- IAtCl2 (P-1): HSE06+D3(BJ) calculated electronic band gap 1.19 eV
- TaSn2MnO8 (Imm2): AM05 calculated electronic band gap 0.00 eV
- YSrBaSbO6 (I-4): DD-PBE0 calculated electronic band gap 6.33 eV
- Zn4KP3 (R-3m): HSE06 calculated electronic band gap 1.11 eV
- CsCl3 (R-3m): PBEsol calculated electronic band gap 2.58 eV
- In2Ga5P7 (R3m): HSE06 calculated electronic band gap 1.77 eV
- CuBC4N4 (P-43m), under biaxial strain of +2% in the (110) plane: B3LYP (remark: doubtful: the step to a band edge, which was taken from another method's bands, may not hold here) calculated electronic band gap 5.05 eV
- BiLa4As2Te (Imma): PBEsol calculated electronic band gap 0.00 eV
- RuCr2 (Fd-3m): LDA calculated electronic band gap 0.00 eV
- ZrTlAg3S4 (P-43m): RS-DDH calculated electronic band gap 3.15 eV
- C6H16I2N2Pd (C2/c): M05 calculated electronic band gap 3.53 eV
- Ni2Se (Cmcm), +2% uniaxial strain along [001], other dimensions held: r2SCAN+rVV10 calculated electronic band gap 0.00 eV
- Cr2Sc2Ba3As2O5 (I4/mmm), under biaxial strain of -2% in the (100) plane: PBEsol calculated electronic band gap 0.00 eV
- ordered Mg0.25Hg0.5Zn0.25O (Pmm2), lattice fixed to that of MgCd2ZnO4: r2SCAN+D3(BJ) calculated electronic band gap 0.00 eV
- Al5Cu4Ru (C2/m): HISS calculated electronic band gap 0.00 eV
- NiBaO3 (P6_3mc): HSE06 calculated electronic band gap 3.15 eV
- Cr2Ru3Sn (P4/mmm): optB88-vdW+SOC calculated electronic band gap 0.00 eV
- MgTl2CdF6 (P4/mmm): GLLB-SC calculated electronic band gap 6.32 eV
- pyrochlore Sn2Bi2O7 (Fd-3m), +2% [110] uniaxial strain: r2SCAN calculated electronic band gap 3.09 eV [observed: unstrained Sn2Bi2O7 (phase not stated): optical gap 2.75 eV (Tauc plot, hydrothermal powder, UV-vis diffuse reflectance)]
- CoFeCrYC (Pmmm), biaxially strained by -4.5% in the (001) plane, cell otherwise fixed: optPBE-vdW calculated electronic band gap 0.00 eV
- GaSb3S3Te3 (Pm): r2SCAN+D3(BJ) calculated electronic band gap 0.00 eV
- Mg6Ir2Ag (P-3m1): HSE12s calculated electronic band gap 0.00 eV
- Bi2S3 (Pccn), under biaxial strain of +0.8% in the (001) plane: HSE06 calculated electronic band gap 2.44 eV [observed: unstrained Bi2S3 (phase not stated): band gap 1.3 eV (direct, approximate)]
- CrSCl (P3m1): PBEsol+DMFT calculated electronic band gap 1.50 eV